Computed values

Compound	Symmetry	System	Theory	Remark	E_strain [meV/atom]	Mean in-plane stress (negative in compression) [GPa]
Cd3Hg2S4Te	#44	(100) in-plane biaxial strain of +3%, no out-of-plane cell relaxation	Stillinger-Weber (force field)	-	19.61	3.742
CaSnS2	#123	(001) in-plane biaxial strain of +3%, no out-of-plane cell relaxation	optB88-vdW	-	18.64	3.805
calcium nitride	#164	under biaxial strain of +1.2% in the (10-10) plane	r²SCAN+D3(BJ)-ATM	-	0.895	0.714
copper molybdate-III	-	under biaxial strain of -3% in the (010) plane	PET-OMat-S (machine-learned potential)	not the ground state	11.35	-5.428